## amorphous InGaZnO4 (cooled at 270 K/ps), In atom (bonded to 6 O at 2.02 to 2.45 Å), defect-free, quenched sample 3
LAK on r2SCAN geometries results
remark: such values missed their lab check, which had only other elements; a learned potential made the glass
quadrupole coupling C_Q of ¹¹⁵In: 353 MHz